Calculated properties

ScInN2 (R-3m) by LDA (remark: doubtful: it includes the strain energy of another functional's geometry) → ΔHf -1.2 eV atom⁻¹
marcasite-type FeSe2 (Pnnm), +1% biaxial strain in the (010) plane by LDA+U (remark: without LO-TO splitting) → maximum zone-center phonon frequency (no LO-TO splitting) 337 1/cm
AlGa2InO6 (R3, rhombohedral), uniaxial strain ε = -1.5% along [0001] by HSE06@PBE → calculated minimum direct energy gap 4.506 eV
CuCo2 (I4/mcm, tetragonal) by PBEsol (remark: doubtful: it includes the strain energy of another functional's geometry) → ΔHf 0.4 eV atom⁻¹